Calculated properties

## substitutional Cl on the Al site at the Σ3 (112)[1-10] symmetric tilt grain boundary of CsCl-type IrAl, on the Al site under the strongest compression, 1 solute/0.88 nm²
DFT (r2SCAN) results
remark: not checked against measurements
E$_{seg}$ relative to a substitutional site in bulk IrAl (negative if bound): -0.01 eV